First-principles data

According to HSE06 hybrid DFT, the (101) facet of Cs2SeF4Cl2 in I4/m, tetragonal (5.8 Å thick film) has an electron affinity of 2.64 eV.
At the r²SCAN+rVV10 level, the (110) surface of FrInO2 in I-42d (11.2 Å film) shows an electron affinity of 2.97 eV.
According to SCAN, the (100) facet of AlB2PAs2 in Imm2, orthorhombic (3.5 Å thick film) has an electron affinity of 4.04 eV.
According to optB88-vdW, the (100) facet of Ge-III (slab thickness 14.8 Å, H-passivated) has an electron affinity of 4.06 eV.
At the LAK level, the (100) facet of Pb3S2Se in Immm, orthorhombic (10.5 Å thick film) shows an electron affinity of 4.11 eV.
According to r2SCAN meta-GGA, the (11-20) facet of Cs4HgP2 in R-3m, rhombohedral (6.1 Å thick film) has an electron affinity of 0.83 eV.
According to HSE12s, the (100) facet of SrAuP in Cmc2_1, orthorhombic (12.0 Å thick film) has an electron affinity of 3.52 eV.
According to SCAN+rVV10, the (10-10) facet of wurtzite MnSe (7.2 Å thick film) (remark: not the ground state) has an electron affinity of 3.97 eV.
At the r2SCAN meta-GGA level, the (010) facet of In2GaP2Sb in Imm2, orthorhombic (12.5 Å thick film) shows an electron affinity of 3.72 eV.
According to WC, the (001) facet of α-GaBr2 (10.0 Å thick film) has an electron affinity of 3.22 eV.
According to r²SCAN+D3(BJ), an isolated sheet of Zr2Pt3Se10 in C2/m, monoclinic (2-layer stack) has an electron affinity of 4.76 eV.
According to TM, the (100) surface of Pb2SeTe in Pmn21 (6.8 Å film) has an electron affinity of 3.98 eV.
According to r2SCAN meta-GGA, the (010) facet of Bi2SSe2 in Pnma, orthorhombic (8.1 Å thick film) has an electron affinity of 3.96 eV.
At the DFT (PBEsol) level, the (110) surface of AlNbO4 in I41md (9.1 Å film) shows an electron affinity of 5.20 eV.
According to HSEsol, the (100) facet of HgP2 in P4_32_12, tetragonal (7.9 Å thick film) has an electron affinity of 4.71 eV.
According to DFT (PBEsol), the (100) surface of YbCoO3 in Pnma (10.8 Å film) (remark: 4f levels left out) has an electron affinity of 4.86 eV.
According to DFT-LDA, an isolated sheet of Te2Se in R3m, rhombohedral (2-layer stack) (remark: doubtful) has an electron affinity of 5.42 eV.
At the r2SCAN meta-GGA level, the (100) facet of YNbN2 in Pnma, orthorhombic (5.6 Å thick film) shows an electron affinity of 3.64 eV.
At the r2SCAN meta-GGA level, the (010) facet of Tl3Cd2I7 in Pbam, orthorhombic (7.4 Å thick film) shows an electron affinity of 3.43 eV.
According to HSE06 hybrid DFT, the (11-20) facet of SnGe4Se4Te in R3m, rhombohedral (8.0 Å thick film) has an electron affinity of 3.91 eV.
At the optPBE-vdW level, Se substituting for O (site 1 of 3) in a sheet of AsO2 (1 in 16) (remark: doubtful) shows an electron affinity of 4.50 eV.
At the r2SCAN meta-GGA level, the (11-20) facet of InAl2P2Sb in P3m1, trigonal (6.1 Å thick film) shows an electron affinity of 4.76 eV.
According to r²SCAN+D3(BJ), the (11-20) facet of GaAl4AsSb4 in R3m, rhombohedral (8.6 Å thick film) has an electron affinity of 4.06 eV.
At the TASK level, a sheet of Sr2TeBr2 in R-3m (2 layers) shows an electron affinity of 1.76 eV.
At the HSE06 hybrid DFT level, the (110) facet of Pb2Ti3O8 in C2/m, monoclinic (5.3 Å thick film) shows an electron affinity of 2.24 eV.
At the r²SCAN+D3(BJ) level, the (100) facet of Hg3Zn2Te5 in C2, monoclinic (20.0 Å thick film) shows an electron affinity of 4.44 eV.
At the r2SCAN meta-GGA level, the neutral tellurium vacancy (site 3 of 5) in a sheet of Bi2Sb2STe5 (20 atoms per supercell) (remark: doubtful) shows an electron affinity of 4.43 eV.
According to TASK, the (010) facet of GaAl4P4As in Cm, monoclinic (7.8 Å thick film) has an electron affinity of 3.82 eV.
According to HSE06 hybrid DFT, the (100) facet of GaAl4N5 in I-4, tetragonal (13.9 Å thick film) has an electron affinity of 4.48 eV.
At the DFT-LDA level, the (100) facet of HgSe in Pmmn, orthorhombic (8.7 Å thick film) shows an electron affinity of 4.88 eV.
At the MS-B86bl level, the (11-20) facet of NaLiZnTe2 in P3m1, trigonal (6.6 Å thick film) shows an electron affinity of 2.84 eV.
At the r2SCAN meta-GGA level, the (100) facet of Ca2AsH in P4/nmm, tetragonal (6.5 Å thick film) shows an electron affinity of 1.61 eV.